Computed values

trigonal Bi4S4ICl3 (P3m1, No. 156) by SOGGA (remark: doubtful) -> hole mass (harmonic mean over directions) 1.164 m_e
rhombohedral BeBiO3 (R3, No. 146) by MS0 -> hole mass (harmonic mean over directions) 2.054 m_e
CdZnAl3InO8 (Cm) by DFT-PBEsol (remark: doubtful) -> hole mass (harmonic mean over directions) 1.515 m_e
tetragonal CaCu2SiS4 (I-42m, No. 121) by DFT (r2SCAN) -> hole mass (harmonic mean over directions) 0.848 m_e
orthorhombic Rb4PdPtH4 (Cmmm, No. 65) by optB88-vdW -> hole mass (harmonic mean over directions) 0.622 m_e
rhombohedral KAlS2 (R-3m, No. 166) by SOGGA -> hole mass (harmonic mean over directions) 0.729 m_e, shear modulus (Hill average) 36.40 GPa, Young's modulus (Hill average) 90.92 GPa, elastic constant C11 114.8 GPa, elastic constant C12 40.24 GPa
SrCa4S5 (C2/m) by DFT-PBEsol -> hole mass (harmonic mean over directions) 0.476 m_e
trigonal BaSrS2O8 (P-3m1, No. 164) by TASK (remark: doubtful) -> hole mass (harmonic mean over directions) 3.351 m_e
orthorhombic Pb2SbAsO4I2 (Amm2, No. 38) by DFT-PBEsol -> hole mass (harmonic mean over directions) 0.990 m_e, shear modulus (Hill average) 12.57 GPa, Young's modulus (Hill average) 34.73 GPa, highest zone-centre vibration of the computed cell 542.6 cm⁻¹, Poisson's ratio (Hill average) 0.382, longitudinal speed of sound in a polycrystal 2.976 km/s
CaSb2SnO6 (R3) by DFT (r2SCAN) (remark: doubtful) -> hole mass (harmonic mean over directions) 2.242 m_e, shear modulus (Hill average) 27.97 GPa, Young's modulus (Hill average) 73.78 GPa, elastic constant C11 141.1 GPa, elastic constant C12 76.24 GPa
InGaS2 (Pmn21) by DFT (r2SCAN) -> hole mass (harmonic mean over directions) 0.810 m_e
rhombohedral RbBiTe2 (R-3m, No. 166) by mBJ (remark: doubtful) -> hole mass (harmonic mean over directions) 1.097 m_e